Calculated properties

* CuBa2O3 in Immm, substitutional Bi on the Cu site (BiCu), 11.1% Bi: DFT-r2SCAN (remark: doubtful: the cells may differ in a second way, such as a distortion that only some of them made, so their differences needn't come from the stated change) mean distance from the doped site to its 4 nearest neighbours 2.191 Å, change in volume per atom 2.107 %
* PbSnSe2 in R3m, sheet, 1 layer: HISS calculated smallest direct gap 1.636 eV
* Cs3MgH5 in I4/mcm, Sb substituting for Mg, 1 in 4: DFT-r2SCAN (remark: doubtful: it includes the strain energy of another functional's geometry) substitution energy 2.6 eV
* Ga3N2P in P3m1, neutral Ga vacancy (VGa) (next to 3 N), 24-atom cell: DFT (LDA) density of states within about 0.4 eV of the Fermi level 0.296 states/eV per atom
* MoV2B4 in Immm, substitutional C on the B site (C_B) (9-fold site), 1 in 20: SG4 (remark: doubtful: it includes the strain energy of another functional's geometry) substitution energy 1.7 eV
* PdTa2 in P4/nmm, (100) surface, 8.2 Å film: rVV10 surface energy 2.8 J/m2
* SnAu2Ba2 in Immm: DFT-r2SCAN volume 31 Å³/atom
* Ti4NiZn in P4/mmm, (110) surface, 8.4 Å film: r²SCAN+rVV10 density of states within about 0.2 eV of the Fermi level 0.835 states/eV per atom, spin polarisation near the Fermi level 9.91 %, largest spin moment on one atom 1.131 μB
* Ti4CrPd3 in P4/mmm, (110) surface, 8.3 Å film: DFT-PBEsol density of states within about 0.2 eV of the Fermi level 1.301 states/eV per atom, spin polarisation near the Fermi level -10.04 %, largest spin moment on one atom 1.149 μB
* ordered Sn0.125Ge0.875 in Pm, neutral Sn vacancy (VSn) (site 1 of 2), 32-atom cell, Ge-rich: DFT-PBEsol defect formation energy 2.3 eV
* Au2Ag4Pd3Mn2 in C2/m: WC (remark: doubtful: it includes the strain energy of another functional's geometry) energy of mixing from Mn2Pd3Au6 and Mn2Pd3Ag6 in the C2/m structure -19.54 meV/atom
* AgKSe in P4/nmm, (100) surface, 13.3 Å film: DFT-HSE06 surface energy 0.3 J/m2
* Pd3Pt12Cr in P4/mmm, substitutional Fe on the Pt site (FePt) (site 2 of 5), 4.17% Fe: DFT-r2SCAN lattice constant a 3.916 Å, lattice constant c 15.66 Å, mean distance from the doped site to its 12 nearest neighbours 2.745 Å, change in volume per atom -0.346 %
* Ag2Al in Cm, (010) surface, 4.4 Å film: DFT-PBEsol density of states within about 0.2 eV of the Fermi level 0.455 states/eV per atom
* MgHgS2 in Pmc21: DFT-r2SCAN energy of formation -0.9 eV/atom
* AgLaBaS3 in C2/m, neutral Ba on the La site (BaLa), 36-atom cell, from the pure elements: vdW-DF2 (remark: doubtful: it includes the strain energy of another functional's geometry) defect formation energy 2.1 eV
* WSi5C6 in Pmm2, neutral W vacancy (VW), 48-atom cell: BEEF-vdW density of states within about 0.4 eV of the Fermi level 0.185 states/eV per atom
* 2H-ZnSe: DD-PBE0 calculated widest gap near the Fermi level 2.449 eV, calculated gap between filled and empty levels 2.449 eV; vs observed: band gap 2.8 eV (wurtzite, 0 K, direct)
* BiCuCa in P-62m: DFT-PBEsol (remark: without LO-TO splitting) top optical phonon 248 cm-1
* Sn3Ag2Se8 in C2/m, (100) surface, 12.5 Å film: DFT-PBEsol surface energy 0.0 J/m2
* IrCoNiAl3 in P3m1, Ag substituting for Ni, 1 in 6: DFT-PBEsol (remark: doubtful) net spin moment of the cell 0.003 μB
* Ti2Ba2O5 in P4/mmm: DFT-r2SCAN lattice constant a 3.971 Å, lattice constant c 8.177 Å
* RuZr6Si2 in P-62m: r²SCAN+SOC energy of formation -0.6 eV/atom
* Ca6SbP5 in P31m: DFT-PBEsol energy of formation -1.0 eV/atom